First-principles data

Q: What does PET-OMat-S (machine-learned potential) give for NbTiGe2Si2 in C2, no. 5?
A: The shear modulus (Hill average) is 98.10 GPa and the Young's modulus (Hill average) is 238.5 GPa.